Computed values

Calculations on N on O's site next to a vacancy of O in MgO (space group Fm-3m) (charge +2, spin 1/2, about C2 symmetry) with PBEsol on HSE06 geometries yield a spin population summed over all Mg atoms of 0.04 electrons, a spin population summed over all N atoms of 0.70 electrons and a spin population summed over all O atoms of 0.26 electrons.